Simulation summary

compound, system, theory, attractive force drawing Si(NH2) back to the surface after 54.18 fs [eV/Å], attractive force drawing Si(NH2) back to the surface after 66.18 fs [eV/Å]
rearranged form of α-cristobalite SiO2(101) with NH2, "recoil ejection of Si(NH2) from the surface, kick along the outward normal to the group Si(NH2) as a whole, which has 3 Si-O bonds to the surface and whose Si lies 2.35 Å below the highest atom, 1.63 nm² cell at 0 K, one trajectory after a recoil of 25.7 eV", r2SCAN molecular dynamics, 1.42, 0.47